First-principles data

surface-hydroxylated m-HfO$_2$($\bar{1}$11) (2.3 OH_t and 2.3 OH_br per nm²), surface Hf atom (bonded to 6 O, and to C of the adsorbate; 1.6 Å below the adsorbate-free surface's top heavy atom) beside the adsorbed product of the step Ni(CO)4 → Ni(CO)3* + CO, adsorbed at a surface density of 0.76 × 10¹⁴ per cm²; HSE06 ΔSCF on r2SCAN+rVV10 geometries (remark: its lab check passed, but had no case like this; the product may have lower forms; less sure, as electrons probably drifted into a level that the hole pulls down; less sure for a transition metal in a compound); core-level Hf 4f7/2 binding-energy shift (relative to the substrate's own line): 0.18 eV